First-principles data

GGA-PBEsol predicts that CuGaCr2Se6 [R3] (+0.5% uniaxial strain along [0001]) has a lattice parameter along the a axis of 6.348 Å, a c-axis length of 16.62 Å, a density of 6.106 g/cm³, a mean nearest-neighbour distance of 2.410 Å, a shortest Cr–neighbor distance in the first coordination shell of 2.425 Å and a maximum first-shell bond length around chromium of 2.515 Å.
PBE+D3(BJ) predicts that MoSe4W [Pmmn, No. 59] ((010) biaxial strain, ε = +0.5%) has a lattice parameter along the a axis of 3.296 Å, a b-axis lattice constant of 12.73 Å, a c-axis length of 5.711 Å, a density of 8.255 g/cm³, a mean nearest-neighbour distance of 2.534 Å and a shortest Mo–neighbor distance in the first coordination shell of 2.533 Å.
GGA-PBE gives CCo2Ni [I-42m, No. 121] a lattice parameter along the a axis of 8.308 Å and a c-axis length of 4.184 Å.
GGA-PBE predicts that Ba2O6SnTi [P4/mmm, No. 123] ((001) biaxial strain, ε = -0.75%) has a lattice parameter along the a axis of 5.759 Å, a c-axis length of 4.148 Å, a density of 6.484 g/cm³, a mean nearest-neighbour distance of 2.188 Å, a shortest Sn–neighbor distance in the first coordination shell of 2.074 Å and a maximum first-shell bond length around tin of 2.093 Å.